Calculated properties

| Compound | Space group | Case | Method | Remark | Result |
|---|---|---|---|---|---|
| InGaSe3 | Cmc21 | sheet, 2 layers | HSE06+D3(BJ) | - | valence band maximum below the vacuum level 6.72 eV |
| monoclinic NaTaOCl4 | C2/m | nanosheet, 2L | HSE06+D3 | doubtful: two programs disagree under rev-vdW-DF2 | orientationally averaged effective hole mass (harmonic average) 2.856 m₀ |